Simulation summary

Crystal  Space group  Functional  Resistivity times mean free path along worst axis [×10⁻¹⁶ Ω m²]
SrRhZnSi2  I-4m2  r²SCAN  13.2